First-principles data

At the r²SCAN-D4//ωB97X-D3(BJ) level, the gas-phase ligand exchange SiH2I2 + Al(CH3)3 → SiH2ICH3 + Al(CH3)2I (remark: not checked against measurements) shows a ΔH‡(298 K) relative to separated reactants on the singlet surface of 61.2 kJ/mol.
At the PW6B95-D3(BJ)//ωB97X-D3(BJ) level, the gas-phase oxidative addition Rh(C2H4)(acac) + SiH2Cl2 → Rh(SiH2Cl)(C2H4)(acac)Cl (acac: acetylacetonate) (remark: the same calculation in ωB97M-V missed its lab check on activation energies) shows a ΔH‡(298 K) relative to separated reactants on the singlet surface of -88.6 kJ/mol.
At the r²SCAN-D4//PBE0-D3(BJ) level, the gas-phase reaction Si(vinyl)(OMe)3 → SiH(OMe)3 + C2H2 (remark: not checked against measurements) shows an enthalpy of activation at 298 K (one step) of 363.1 kJ/mol.
According to r²SCAN-D4//PBE0-D3(BJ), the gas-phase reaction Sn(Me-amd)2 + H2O → Sn(OH)(Me-amd) + HMe-amd (Me-amd: N,N'-dimethylacetamidinato) (remark: not checked against measurements; the saddle lies below the separated products; the reactants first form a complex; the barrier from the reactants' complex may be much higher) has a single-step enthalpy barrier at 298 K from separated reactants of -32.9 kJ/mol.
According to PBE0-D3(BJ), the gas-phase reaction Ge(OMe)4 + H2O → Ge(OH)(OMe)3 + MeOH (remark: not checked against measurements; the barrier from the reactants' complex may be much higher) has a single-step enthalpy barrier at 298 K from separated reactants of 46.8 kJ/mol and an entropy of activation at 298 K and 1 bar (elementary step, from separated reactants) of -165 J/(mol K).
At the PBE0-D3(BJ)//ωB97X-D3(BJ) level, the gas-phase reaction MoOF4 + HOSiH2OSiH2OH → MoO(OSiH2OSiH2OH)F3 + HF (path: proton relay through the neighboring OH; second reactant: a molecular model of a pair of neighbouring silanols; surface modeled: silica) (remark: not checked against measurements; the direct proton transfer may be lower) shows a ΔH‡(298 K) relative to separated reactants on the singlet surface of -13.1 kJ/mol.
At the PBE0-D3(BJ) level, the gas-phase reaction Rh(EtCp)(chd) + NH3 → Rh(NH2)(chd) + EtCpH (chd: 1,3-cyclohexadiene) (remark: not checked against measurements; the saddle lies below the separated products; the barrier from the reactants' complex may be much higher) shows a single-step enthalpy barrier at 298 K from separated reactants of 156.5 kJ/mol and an entropy of activation at 298 K and 1 bar (elementary step, from separated reactants) of -152 J/(mol K).
At the ωB97M-V//PBE0-D3(BJ) level, the gas-phase reaction WBr5 + SiH4 → WHBr4 + SiH3Br (remark: not checked against measurements; spin-orbit coupling is treated only roughly) shows a single-step enthalpy barrier at 298 K from separated reactants of 54.6 kJ/mol, an activation Gibbs energy ΔG‡ at 298 K and 1 bar for a single step, with separated reactants as the zero of energy of 97 kJ/mol, an activation Gibbs energy ΔG‡ at 500 K and 1 bar for a single step, with separated reactants as the zero of energy of 127 kJ/mol and an activation Gibbs energy ΔG‡ at 700 K and 1 bar for a single step, with separated reactants as the zero of energy of 156 kJ/mol.
According to ωB97M-V//PBE0-D3(BJ), the gas-phase reaction Si(NMe2)(OMe)3 → SiH(OMe)3 + MeN=CH2 (remark: not checked against measurements; a structure keeps a stray imaginary mode) has an enthalpy of activation at 298 K (one step) of 329.7 kJ/mol, a single-step Gibbs free energy barrier at 298 K and 1 bar of 334 kJ/mol, a single-step Gibbs free energy barrier at 500 K and 1 bar of 337 kJ/mol and a single-step Gibbs free energy barrier at 700 K and 1 bar of 339 kJ/mol.
At the PW6B95-D3(BJ)//ωB97X-D3(BJ) level, the gas-phase reaction Al(CH3)3 + Si(OCH3)(OSiH3)3 → Al(CH3O)(CH3)2 + Si(CH3)(OSiH3)3 (second reactant: a molecular model of a methoxy group; surface modeled: silica) (remark: not checked against measurements) shows a ΔH‡(298 K) relative to separated reactants on the singlet surface of 7.2 kJ/mol.
At the CCSD(T)//PBE0-D3(BJ) level, the gas-phase reaction AlH2(NEt2) → AlH2(NHEt) + C2H4 (remark: not checked against measurements) shows an enthalpy of activation at 298 K (one step) of 313.4 kJ/mol.
At the CCSD(T)//ωB97X-D3(BJ) level, gas-phase abstraction from TaCl5 by CH3 to form TaCl4 and CH3Cl (remark: the same calculation in ωB97M-V missed its lab check on activation energies; strong spin-orbit coupling is left out; its basis overbinds saddles with such heavy atoms, so the barrier is probably too low) shows an activation enthalpy ΔH‡ at 298 K for the doublet pathway from isolated reactants of 46.0 kJ/mol.
At the PW6B95-D3(BJ)//ωB97X-D3(BJ) level, the gas-phase abstraction GaF3 + CH3 → GaF2 + CH3F (remark: the same calculation in ωB97M-V missed its lab check on activation energies) shows an activation enthalpy ΔH‡ at 298 K for the doublet pathway from isolated reactants of 89.4 kJ/mol.
According to ωB97M(2)//PBE0-D3(BJ), the gas-phase reaction SiF3(NEtMe) → SiF3(NHMe) + C2H4 (remark: not checked against measurements) has an enthalpy of activation at 298 K (one step) of 314.7 kJ/mol.
At the r²SCAN-D4//ωB97X-D3(BJ) level, the gas-phase abstraction AlCl3 + CH3 → AlCl2 + CH3Cl (remark: the same calculation in ωB97M-V missed its lab check on activation energies; the saddle lies below the separated products) shows an activation enthalpy ΔH‡ at 298 K for the doublet pathway from isolated reactants of 101.1 kJ/mol.
According to PBE0-D3(BJ), the gas-phase reaction As(NEt2)3 → AsH(NEt2)2 + EtN=CHMe (remark: not checked against measurements) has an enthalpy of activation at 298 K (one step) of 294.5 kJ/mol and an entropy of activation at 298 K and 1 bar (one step) of -9 J/(mol K).
At the r²SCAN-D4//PBE0-D3(BJ) level, the gas-phase reaction PH2(OiPr) → PH3 + Me2CO (remark: not checked against measurements) shows an enthalpy of activation at 298 K (one step) of 285.6 kJ/mol.
At the ωB97M-V//ωB97X-D3(BJ) level, the gas-phase ligand-exchange reaction Pt(CH3)2(CO)2 + SiH2Cl2 → Pt(CH3)Cl(CO)2 + SiH2ClCH3 (remark: not checked against measurements; part of the path wasn't followed, so the barrier may be higher) shows a ΔH‡(298 K) relative to separated reactants on the singlet surface of 160.7 kJ/mol.
According to PBE0-D3(BJ), the gas-phase reaction MoOBr4 + H2 → Mo(O)HBr3 + HBr (remark: not checked against measurements) has a single-step enthalpy barrier at 298 K from separated reactants of 105.2 kJ/mol and an entropy of activation at 298 K and 1 bar (elementary step, from separated reactants) of -113 J/(mol K).
According to PW6B95-D3(BJ)//ωB97X-D3(BJ), the gas-phase reaction Hf(N(CH3)2)4 + cyclo[NHSiH2NHSiH2] → Hf(cyclo[NSiH2NHSiH2])(N(CH3)2)3 + HN(CH3)2 (second reactant: a molecular model of a silazane ring of two Si; surface modeled: silicon nitride) (remark: not checked against measurements; a structure keeps a stray imaginary mode) has a ΔH‡(298 K) relative to separated reactants on the singlet surface of -7.4 kJ/mol.
At the ωB97M-V//ωB97X-D3(BJ) level, the gas-phase reaction Hf(CH3O)3Cp + Si(NH2)4 → Hf(NHSi(NH2)3)(CH3O)2Cp + CH3OH (second reactant: a molecular model of an amino group; surface modeled: silicon nitride) (remark: not checked against measurements; the saddle lies below the separated products; another of the model's groups binds in the highest saddle, which may lie too low) shows a ΔH‡(298 K) relative to separated reactants on the singlet surface of -8.2 kJ/mol.
At the CCSD(T)//PBE0-D3(BJ) level, the gas-phase reaction MoF6 + H2O → MoF5(OH) + HF (remark: not checked against measurements; the barrier from the reactants' complex may be much higher) shows a single-step enthalpy barrier at 298 K from separated reactants of 62.5 kJ/mol.
According to ωB97M-V//PBE0-D3(BJ), the gas-phase reaction Zn(iBu)Cl → ZnHCl + Me2C=CH2 (remark: not checked against measurements) has an enthalpy of activation at 298 K (one step) of 195.7 kJ/mol, a single-step Gibbs free energy barrier at 298 K and 1 bar of 198 kJ/mol, a single-step Gibbs free energy barrier at 500 K and 1 bar of 199 kJ/mol and a single-step Gibbs free energy barrier at 700 K and 1 bar of 199 kJ/mol.
According to ωB97M-V//PBE0-D3(BJ), the gas-phase reaction BEt3 + NH3 → BEt2(NH2) + C2H6 (remark: not checked against measurements; the barrier from the reactants' complex may be much higher) has a single-step enthalpy barrier at 298 K from separated reactants of 91.3 kJ/mol, an activation Gibbs energy ΔG‡ at 298 K and 1 bar for a single step, with separated reactants as the zero of energy of 138 kJ/mol, an activation Gibbs energy ΔG‡ at 500 K and 1 bar for a single step, with separated reactants as the zero of energy of 169 kJ/mol and an activation Gibbs energy ΔG‡ at 700 K and 1 bar for a single step, with separated reactants as the zero of energy of 199 kJ/mol.